r²SCAN+rVV10 gives a gain peak (mostly the antisymmetric deformation of CH3 bonded to Si) in the infrared difference spectrum (after less before, reacting groups only, field normal to the surface, 20 cm-1 line width) of the step SiH3CH3(g) → SiH2CH3* + H* (at two bonded surface atoms (bare Si and bare Si)) on H-terminated Si(110) (apart from the reaction site) (1.3 nm² cell) (remark: the product may have lower forms) a harmonic wavenumber of 1441 cm-1.
PBEsol predicts that the band of the O-H stretch of hydrogen-bonded OH bonded to Hf and Si (one mode per cell) at the reacting site before the step O-HfCl3* + H2O → O-HfCl2(OH)* + HCl (earlier: HfCl4 binds at O-H and loses Cl as HCl) on α-cristobalite SiO2(101) with 4.9 single silanols per nm² (1.6 nm² cell) (remark: such values missed their lab check in r2SCAN+rVV10) has a harmonic wavenumber of 3267 cm-1.